the (201) orthorhombic Li2Ag5Cd surface in Pbam was studied in DFT (r2SCAN), where its WF equals 4.06 eV. Within DFT (r2SCAN), the (01-1) triclinic Mn6Ga29 surface in P-1 (remark: on the first side of (01−1), O next to Ga and Mn, H to Mn) is found to have a r²SCAN co-adsorption energy of adjacent H2O fragments of -1.04 eV. cubic Pd2ZrGa in Fm-3m was studied in DFT (r2SCAN), where its magnetization M equals 0.00 μB/atom. hexagonal Th2Al3Si in P6/mmm was studied in DFT (r2SCAN), where its volume per atom equals 22.5 A^3/atom. Within DFT (r2SCAN), the (110) surface of CdGa2SnN4 in I-42m is found to have a γ_surf of 1.66 J m-2. Within B3LYP, monoclinic Pb7AlTi8O24 in Cm is found to have a magnetization M of 0.00 μB/atom. monoclinic Ag16Hg8MnSn7Se32 in Cm was studied in r2SCAN+rVV10, where its shear modulus of elasticity equals 10 GPa and its E equals 28 GPa. Within DFT (r2SCAN), monoclinic Ca2Pd2Sn in C2/c is found to have a density of 5.99 g cm⁻³, an energy relative to the most stable decomposition products of -8 meV atom⁻¹, a cohesive energy of the solid of 3.94 eV/atom and a total DOS at the Fermi energy of 0.63 per eV per atom. orthorhombic Zr3TlC in Cmcm was studied in DFT (r2SCAN), where its volume per atom equals 19.3 A^3/atom. Within DFT (r2SCAN), rhombohedral Ba3NiO4 in R-3c (remark: the magnetic order is undecided) is found to have a magnetization M of 0.25 μB/atom. monoclinic CdSb4Se7 in C2/m was studied in r2SCAN+rVV10, where its magnetization M equals 0.00 μB/atom. Within DFT (r2SCAN), CaNi4Ga2 in P42/mnm is found to have a magnetization M of 0.00 μB/atom.